First-principles data

amorphous phase of LaAlO$_3$, reaction La-O + H2 → La-H + H-O of one molecule with one La-O bond, one typical reaction site, bond length 2.64 Å, first shell of the attacked La: 7 O, of the leaving O: 2 Al and 1 La at 92° and 113° to the bond; transition-state theory on r2SCAN+rVV10 (remark: not checked against measurements; a learned potential made the glass; other bonds change too; may be several orders of magnitude too high; the search is unsure in glasses with a metal; the attacked bond doesn't fully break; no tunnelling or back reaction); common logarithm of the rate constant in s⁻¹ at T = 25 °C, given a molecule neighboring the bond -16.5; log10 of the reaction rate per bond in s⁻¹ at 25 °C, in equilibrium with the gas at 1 bar -25.9
amorphous organosilicate dielectric (SiCOH) averaging 0.33 methyl groups per silicon atom (simulated as Si$_{30}$C$_{10}$O$_{55}$H$_{30}$), reaction Si-O + HBr → Si-Br + H-O of one molecule with one Si-O bond, one representative site, d(Si–O) = 1.62 Å, ∠Si–O–Si = 137°, attacked Si bound to 4 O, leaving O to 2 Si; transition-state theory on r2SCAN+rVV10 (remark: not checked against measurements; the glass is a bond-switching model; may be several orders of magnitude too high; rough, as the saddle's unstable mode wasn't resolved; the attacked bond doesn't fully break; no tunnelling or back reaction); common logarithm of the rate constant in s⁻¹ at T = 25 °C, given a molecule neighboring the bond -12.9; log10 of the reaction rate per bond in s⁻¹ at 25 °C, in equilibrium with the gas at 1 bar -20.9
F diffusion toward the bulk at the tetragonal MoSi$_2$(112) surface with Si termination, initial state: most stable surface site, final state: most stable subsurface site down to 2.15 Å, moving atom: the most weakly adsorbed of 8 F per cell (9.7 nm⁻²), others remain adsorbed; rev-vdW-DF2 + harmonic transition-state theory (remark: not checked against measurements; a whole plane shifted sideways, so it may depend on the slab's size; a lower route may have been missed; rough, as the saddle is mainly a motion of other atoms); decadic logarithm of the 200 °C rate coefficient in s⁻¹ -48.1; decadic logarithm of the 300 °C rate coefficient in s⁻¹ -37.5; decadic logarithm of the 400 °C rate coefficient in s⁻¹ -30.1
inward transport of fluorine atoms at the (111)-oriented palladium surface, areal density 1.7 F nm⁻², inward hop from the lowest-energy on-surface site to the lowest-energy site between 2.15 and 4.3 Å deep; RPBE + harmonic transition-state theory on rescaled rev-vdW-DF2 geometries and vibrations (remark: not checked against measurements; the saddle leads to a state with a displaced host atom); decadic logarithm of the 200 °C rate coefficient in s⁻¹ -21.5; decadic logarithm of the 300 °C rate coefficient in s⁻¹ -15.7; decadic logarithm of the 400 °C rate coefficient in s⁻¹ -11.6
amorphous GeSe, reaction Ge-Ge + H2O → Ge-OH + H-Ge of one molecule with one Ge-Ge bond, at one 2.59 Å bond picked for a low transition state and for a low product, with the attacked Ge bonded to 2 Se and 1 Ge, and the leaving Ge to 3 Se and 1 Ge at angles of 107°, 116° and 122° to the bond; transition-state theory on r2SCAN+rVV10 (remark: not checked against measurements; a learned potential made the glass; may be several orders of magnitude too high; the highest of 2 saddles; no tunnelling or back reaction); common logarithm of the rate constant in s⁻¹ at T = 25 °C, given a molecule neighboring the bond 4.0; log10 of the reaction rate per bond in s⁻¹ at 25 °C, in equilibrium with the gas at 1 bar -2.1
a-SiO_x with x = 1.75 (simulation cell: Si$_{40}$O$_{70}$), reaction Si-Si + HCl → Si-Cl + H-Si of one molecule with one Si-Si bond, one scissile bond of 2.35 Å chosen for a low-energy transition state, 3 O and 1 Si around the attacked Si, 3 O and 1 Si around the leaving Si at 105°, 112° and 116° to the scissile bond; transition-state theory on r2SCAN+rVV10 (remark: not checked against measurements; the glass is a bond-switching model; other bonds change too; may be several orders of magnitude too high; no tunnelling or back reaction); common logarithm of the rate constant in s⁻¹ at T = 25 °C, given a molecule neighboring the bond -10.9; log10 of the reaction rate per bond in s⁻¹ at 25 °C, in equilibrium with the gas at 1 bar -11.0
outward diffusion of H at the TiN(100) surface, 1.4 H/nm², most stable site at depth 2.15–4.3 Å → most stable subsurface site at depth ≤ 2.15 Å, no tunneling correction; rev-vdW-DF2 + harmonic transition-state theory (remark: not checked against measurements); decadic logarithm of the 200 °C rate coefficient in s⁻¹ 5.0; decadic logarithm of the 300 °C rate coefficient in s⁻¹ 6.5; decadic logarithm of the 400 °C rate coefficient in s⁻¹ 7.5
inward diffusion of P at the Si-terminated ZrSi2(021) surface, axes c < a < b, 1.6 P atoms/nm², from its most stable site on the surface to that up to 2.58 Å deep; RPBE + harmonic transition-state theory on rescaled rev-vdW-DF2 geometries and vibrations (remark: not checked against measurements; rough, as the saddle is mainly a motion of other atoms; the saddle leads to a state with a displaced host atom); decadic logarithm of the 200 °C rate coefficient in s⁻¹ -29.9; decadic logarithm of the 300 °C rate coefficient in s⁻¹ -22.6; decadic logarithm of the 400 °C rate coefficient in s⁻¹ -17.4
boron in-diffusion at the stepped Rh(211) surface, 1.4 B/nm², most stable surface site → most stable subsurface site within the top 2.15 Å; r2SCAN+rVV10 + harmonic transition-state theory on rescaled rev-vdW-DF2 geometries and vibrations (remark: not checked against measurements; the slab may have a lower magnetic state); decadic logarithm of the 200 °C rate coefficient in s⁻¹ 0.2; decadic logarithm of the 300 °C rate coefficient in s⁻¹ 2.5; decadic logarithm of the 400 °C rate coefficient in s⁻¹ 4.0
diffusion of O toward the bulk at the Al/Ru-terminated RuAl(110) surface, initial state: most stable surface site, final state: most stable subsurface site down to 2.15 Å, moving atom: the most weakly adsorbed of 4 O per cell (5.3 nm⁻²), others remain adsorbed; r2SCAN+rVV10 + harmonic transition-state theory on rescaled rev-vdW-DF2 geometries and vibrations (remark: not checked against measurements; the slab may have a lower magnetic state); decadic logarithm of the 200 °C rate coefficient in s⁻¹ -6.0; decadic logarithm of the 300 °C rate coefficient in s⁻¹ -2.7; decadic logarithm of the 400 °C rate coefficient in s⁻¹ -0.4
amorphous SnO2, reaction Sn-O + H2 → Sn-H + H-O of one molecule with one Sn-O bond, at one 2.05 Å bond picked for a low transition state, with the attacked Sn bonded to 5 O, and the leaving O to 3 Sn at angles of 102° and 131° to the bond; transition-state theory on r2SCAN+rVV10 (remark: not checked against measurements; a learned potential made the glass; other bonds change too; the search is unsure in glasses with a metal; reducing the cations instead may be far more favourable; the H passes by way of another atom; the attacked bond doesn't fully break; no tunnelling or back reaction); common logarithm of the rate constant in s⁻¹ at T = 400 °C, given a molecule neighboring the bond 11.9; log10 of the reaction rate per bond in s⁻¹ at 400 °C, in equilibrium with the gas at 1 bar 2.2; common logarithm of the rate constant in s⁻¹ at T = 900 °C, given a molecule neighboring the bond 12.2; log10 of the reaction rate per bond in s⁻¹ at 900 °C, in equilibrium with the gas at 1 bar 4.0
amorphous phase of La$_2$Si$_2$O$_7$, reaction La-O + H2 → La-H + H-O of one molecule with one La-O bond, reaction at one typical 2.53 Å bond, where the attacked La has 8 O ligands and the departing O binds 4 La at 93°, 103° and 111° to that bond; transition-state theory on r2SCAN+rVV10 (remark: not checked against measurements; a learned potential made the glass; other bonds change too; the search is unsure in glasses with a metal; no tunnelling or back reaction); common logarithm of the rate constant in s⁻¹ at T = 400 °C, given a molecule neighboring the bond 1.0; common logarithm of the rate constant in s⁻¹ at T = 900 °C, given a molecule neighboring the bond 6.0
amorphous Zr2Al2O7, reaction Al-O + H2 → Al-H + H-O of one molecule with one Al-O bond, at one 1.86 Å bond picked for a low transition state, with the attacked Al bonded to 5 O, and the leaving O to 2 Al and 2 Zr at angles of 90°, 132° and 140° to the bond; transition-state theory on r2SCAN+rVV10 (remark: not checked against measurements; a learned potential made the glass; may be several orders of magnitude too high; the search is unsure in glasses with a metal; rough, as the saddle's unstable mode wasn't resolved; no tunnelling or back reaction); common logarithm of the rate constant in s⁻¹ at T = 25 °C, given a molecule neighboring the bond 7.7; log10 of the reaction rate per bond in s⁻¹ at 25 °C, in equilibrium with the gas at 1 bar -17.2
hydrogen diffusion from below toward the Mo(111) surface, θ_H = 1.9 nm⁻², IS: lowest subsurface minimum at depth ≤ 2.15 Å, FS: lowest on-surface minimum, tunneling factor omitted; RPBE + harmonic transition-state theory on rescaled rev-vdW-DF2 geometries and vibrations (remark: the same calculation in rev-vdW-DF2 missed its lab check; run without spin, though it may be magnetic); decadic logarithm of the 200 °C rate coefficient in s⁻¹ 9.3; decadic logarithm of the 300 °C rate coefficient in s⁻¹ 10.0; decadic logarithm of the 400 °C rate coefficient in s⁻¹ 10.5
outward migration of boron at the Si/Ti-terminated (210) surface of TiSi, axes b < c < a, 1.0 B atoms/nm², from its most stable site 2.15 to 4.3 Å deep to that up to 2.15 Å deep; BEEF-vdW + harmonic transition-state theory on rescaled rev-vdW-DF2 geometries and vibrations (remark: not checked against measurements); decadic logarithm of the 200 °C rate coefficient in s⁻¹ -6.9; decadic logarithm of the 300 °C rate coefficient in s⁻¹ -3.4; decadic logarithm of the 400 °C rate coefficient in s⁻¹ -1.0
amorphous SiOCN with 11% H (modelled as Si40O40N18C10H14), reaction Si-O + HCl → Si-Cl + H-O of one molecule with one Si-O bond, at one 1.62 Å bond picked for a low transition state, with the attacked Si bonded to 3 O and 1 N, and the leaving O to 2 Si at an angle of 111° to the bond; transition-state theory on r2SCAN+rVV10 (remark: not checked against measurements; the glass is a bond-switching model; may be several orders of magnitude too high; rough, as the saddle's unstable mode wasn't resolved; the attacked bond doesn't fully break; no tunnelling or back reaction); common logarithm of the rate constant in s⁻¹ at T = 25 °C, given a molecule neighboring the bond -5.1; log10 of the reaction rate per bond in s⁻¹ at 25 °C, in equilibrium with the gas at 1 bar -5.9